Calculated properties

formula & symmetry & method & incompressibility [GPa] \\
\hline
AlV2Te4 & Fd-3m & r2SCAN+rVV10 & 62 \\